(11-20) GaInO4Zn surface [R3m], 8.4 Å film / DFT-PBE / ionization energy 6.08 eV
(10-10) As2S6TiTl2 surface [P-3], 5.7 Å film / PW91 / ionization energy 4.82 eV
(11-20) CdMgSe2 surface [P3m1], 6.4 Å film / DFT (LDA) / ionization energy 6.18 eV
(11-20) CaGaGeH surface [P3m1], 6.2 Å film / PBE0@PBE / ionization energy 4.59 eV